hexagonal cadmium selenide, substitutional phosphorus impurity at the selenium site (P_Se); DD-RSH-CAM; shortest P–Cd bond length, q = 0 2.53 Å; Δr(P) from the lattice site, q = 0 0.08 Å; shortest P–Cd bond length, q = -1 2.48 Å; Δr(P) from the lattice site, q = -1 0.02 Å